## a single Mo adatom at a close-packed step, with Co in every second site of its edge, of Mo(110)
GGA-PBEsol results
remark: the added element's arrangement is assumed
distance to the nearest Mo atom at the step's foot: 2.37 angstrom
AIM atomic charge at the step's foot: -0.08 e
size of the Hirshfeld local spin moment at the step foot: 0.02 μ_B